Computed values

MACE-MPA-0 (machine-learned potential) run on infinite-layer NiYO2 finished: atomic volume = 12.0 Å3/atom